Simulation summary

Mn8Co13As8 in I-4m2
functional: r²SCAN
total magnetic moment per atom: 1.3 μB/atom

TaW7 in P4/mmm, (112) surface
functional: r²SCAN
workfunction: 4.8 eV

monoclinic W3TaTi22Sc7N33 in Cm, no. 8, (110) facet
functional: r²SCAN
surface energy γ: 2.1 J m⁻²

triclinic MoV11IrTi5Sr6O48 in P1, no. 1
functional: r²SCAN
total magnetic moment per atom: 0.0 μB/atom

orthorhombic HfGe2O6 in Pbcn, no. 60
functional: G0W0 with spin-orbit coupling
calculated Eg: 5.4 eV

orthorhombic Ga3RbO5 in Pna21, no. 33
functional: r²SCAN
average volume per atom: 15 Å³/atom

cubic Mg4LiRb3Te4Br4 in P-43m, no. 215
functional: HSE
calculated minimum direct band gap: 3.76 eV
calculated band gap in the presence of spin-orbit coupling: 3.51 eV

orthorhombic Hf3Gd2 in Cmcm, no. 63
functional: r²SCAN
total magnetic moment per atom: 3.0 μB/atom

hexagonal GaPtLi2 in P63/mmc, no. 194, (0001) facet
functional: r²SCAN
surface energy γ: 0.5 J m⁻²

tetragonal Ni3CoBa2Si4 in P-4m2, no. 115
functional: GGA-PBEsol
total magnetic moment per atom: 0.0 μB/atom

LiNbO2 in P63/mmc
functional: HSE
calculated minimum direct band gap: 2.44 eV
mass density: 5.81 g/cm³
formation energy ΔEcp relative to the most competing phases: -118 meV per atom

rhombohedral Hf2(OH)2C in R-3m, no. 166
functional: r2SCAN+D4
average volume per atom: 10 Å³/atom

triclinic Ga2Zn3MgSb2N8 in P1, no. 1
functional: r2SCAN+rVV10
rigidity modulus: 79 GPa
Young's modulus: 204 GPa

Zr3Te4 in P63/m
functional: r2SCAN+rVV10
rigidity modulus: 31 GPa
Young's modulus: 77 GPa

alpha-TeO2 in P41212
functional: HSE
total magnetic moment per atom: 0.0 μB/atom

orthorhombic Sr4Li4Sb3As in Pmn21, no. 31
functional: r2SCAN+rVV10
total magnetic moment per atom: 0.0 μB/atom